DFT results

MgSc$_{2}$Hf (P4/mmm), (1 1 0) slab, film thickness 9.0 Å | r2SCAN+SOC (remark: doubtful: it includes the strain energy of another functional's geometry) | surface energy γ 1.29 J/m²
MgZnSi$_{2}$O$_{6}$ (C2/c), (0 0 1) slab, film thickness 5.0 Å | hybrid DFT (HSE06) | surface energy γ 1.22 J/m²
NbPtGe (Pnma), (010) surface, 9.8 Å film | MACE-MPA-0 (machine-learned potential) | surface energy γ 1.77 J/m²
Ti$_{2}$NbSn (Cmcm), (0 1 0) slab, film thickness 9.6 Å | MACE-MPA-0 (machine-learned potential) | surface energy γ 1.51 J/m²
Sc$_{2}$TeSe (P$\bar{6}$m2), (11$\bar{2}$0) slab, film thickness 9.7 Å | DFT-PBEsol | surface energy γ 0.89 J/m²
Pb$_{3}$SSe$_{2}$ (P2$_{1}$/m), (0 1 0) slab, film thickness 8.5 Å | hybrid DFT (HSE06) | surface energy γ 0.24 J/m²
Ge$_{2}$Te$_{3}$ (R$\bar{3}$m), (11$\bar{2}$0) slab, film thickness 10.1 Å | DFT (LDA) (remark: doubtful: it includes the strain energy of another functional's geometry) | surface energy γ 0.48 J/m²
Fe$_{2}$Co$_{3}$ (R$\bar{3}$m), (0001) slab, film thickness 12.1 Å | SevenNet-l3i5 (machine-learned potential) | surface energy γ 2.51 J/m²